Simulation summary

We ran r²SCAN on a Ga atom (bonded to 5 O; 3.22 Å from the defect) at interstitial H (charge -1; as H on metal; nearest metals Ga at 1.8 Å, In at 1.9 Å, Ga at 2.2 Å, Ga at 3.2 Å and Ga at 3.3 Å) in a-In–Ga–Zn–O with cation ratio In:Ga:Zn = 1:4:1 (remark: such values missed their lab check; a learned potential made the glass; usually not the lowest form at this charge; includes a lasting rearrangement of the glass) and found that its ⁷¹Ga quadrupolar coupling constant C_Q is -15.0 MHz and its quadrupolar asymmetry parameter η$_{Q}$ is 0.52.
When a Ga atom (bonded to 5 O; to 4 O without the defect; 3.91 Å from the defect) at an O vacancy holding two H (charge 0; as two H on metals; the missing O was bonded to 2 Ga and 2 Zn; nearest metals Ga at 2.2 Å, Ga at 2.4 Å, Zn at 2.5 Å, Zn at 2.6 Å and Ga at 3.6 Å) in amorphous gallium zinc oxide with an atomic Ga:Zn ratio of 2:1 is calculated with r²SCAN (remark: such values missed their lab check; a learned potential made the glass; the sign means little, as η is near 1), the ⁷¹Ga quadrupolar coupling constant C_Q is 14.2 MHz and the quadrupolar asymmetry parameter η$_{Q}$ is 0.90.
We ran HSE06 on r²SCAN geometries on a Ga atom (with a share of the trapped electrons; neighbours O at 1.85, 1.90 and 1.94 Å; nearest metal Ga at 2.41 Å; 1.57 Å from the defect) at an O vacancy (charge 0; the missing O was bonded to 2 Ga and 1 Zn; nearest metals Ga at 1.4 Å, Ga at 1.6 Å, Zn at 2.3 Å, Ga at 2.8 Å and Ga at 3.2 Å) in amorphous Ga-Zn oxide (Ga:Zn = 5:1) (remark: such values missed their lab check; a learned potential made the glass) and found that its ⁷¹Ga quadrupolar coupling constant C_Q is -23.5 MHz and its quadrupolar asymmetry parameter η$_{Q}$ is 0.48.